compound  space group  functional  result
tetragonal Ga₂IrPdSr  P4/nmm, No. 129  r2SCAN  average Bader volume of Sr 17.7 Å3; average Bader volume of Ir 27.1 Å3; average Bader volume of Pd 21.7 Å3; average Bader volume of Ga 15.3 Å3
RbPuSn2F8  P2/m  r2SCAN+rVV10  m_e* 29.00 m_e
rhombohedral In₄NiPd₂Sr  R3̄m, No. 166  r2SCAN  distance between the nearest nickel and indium atoms 2.75 Å; distance between the nearest palladium and indium atoms 2.75 Å; distance between the nearest strontium and indium atoms 3.40 Å
KY(CN2)2  Pbcn  r2SCAN  hole effective mass along b 2.5 m_e; hole effective mass along the a axis 5.0 m_e; hole effective mass along the c axis 9.9 m_e